DFT results

Crystal	Space group	Case	Functional	Hole mass (harmonic mean over directions) [m_e]	Energy relative to the unstrained cell [meV/atom]	Mean in-plane stress, positive in tension [GPa]
In3GaSe2S2	P3m1	-3.6% equibiaxial strain in (0001), other strain components zero	PBE+D3(BJ)	0.388	24.65	-4.195